Simulation summary

NdOCl (P4/nmm), face: (0 0 1) by r²SCAN+rVV10 => {001} Wulff area fraction 47 %